{"formula": "Ti2GeSi3", "sg": "C2", "case": "Zr substituting for Ti (next to 3 Ge and 7 Si), 1 in 12", "xc": "DFT-PBE", "substitutional energy [eV]": 0.12}
{"formula": "Li2RuSb2", "sg": "Cmcm", "case": "(010) surface plane, 14.0 Å film", "xc": "DFT (LDA)", "E_vac − EF [eV]": 3.91}
{"formula": "zirconium ditelluride", "case": "atomically thin sheet", "xc": "DFT-PBEsol", "a [Å]": 3.887, "average nearest-neighbour interatomic distance [Å]": 2.877, "thickness excluding van der Waals radii [Å]": 3.599, "average bond length from Te to its 3 closest atoms [Å]": 2.877}
{"formula": "InGa2Al3N6", "sg": "Cm", "xc": "HSE06@PBE", "calculated width of the largest electronic gap close to EF [eV]": 3.373, "calculated gap between the highest occupied and lowest unoccupied levels [eV]": 3.373}